Simulation summary

TaNBr in Cmmm, under 6 GPa pressure | PBE | electronic density of states near the Fermi level (within about 0.2 eV) 0.413 states/eV per atom
AlCuMn2 in Pmmm, [010], [100] shear strain component = +1.5% | LDA | electronic density of states near the Fermi level (within about 0.2 eV) 0.941 states/eV per atom | average electron speed at the Fermi level 2.597 10⁵ m/s | spin polarization around the Fermi energy 15.17 % | largest atomic spin magnetic moment 2.207 μB | strain energy Es 1.197 meV atom⁻¹ | shear stress σs 2.182 GPa
SnC in P3m1 | vdW-DF-cx | electronic density of states near the Fermi level (within about 0.2 eV) 0.230 states/eV per atom
SnSi4C2Ge3 in Cm, -2% biaxial strain in the (001) plane | PBE+D3 | electronic density of states near the Fermi level (within about 0.2 eV) 0.071 states/eV per atom
ZrTiN2 in P-6m2, +1.5% biaxial strain in the (0001) plane | PBEsol | electronic density of states near the Fermi level (within about 0.2 eV) 0.258 states/eV per atom | strain energy Es 8.538 meV atom⁻¹ | average in-plane stress (tensile positive) 8.937 GPa
Cu | PBE | electronic density of states near the Fermi level (within about 0.2 eV) 0.304 states/eV per atom | average electron speed at the Fermi level 10.91 10⁵ m/s | Hill shear modulus 50.25 GPa | modulus of elasticity (Hill average) 134.4 GPa | C11 173.0 GPa | C12 120.8 GPa; vs experiment: shear modulus 48.3 GPa (293 K, isotropic aggregate), Young's modulus 130 GPa (fcc, 298 K), C11 168.4 GPa (cubic, single crystal, 298 K), C12 123 GPa (fcc, single crystal, 298 K)
Al3Zn2Ni5 in P4/mmm, +2% (100) biaxial strain | WC | electronic density of states near the Fermi level (within about 0.2 eV) 0.494 states/eV per atom
Cu6InSn in P4/mmm, +1% biaxial strain in the (001) plane | PW91 | electronic density of states near the Fermi level (within about 0.2 eV) 0.305 states/eV per atom | average in-plane stress (tensile positive) 1.323 GPa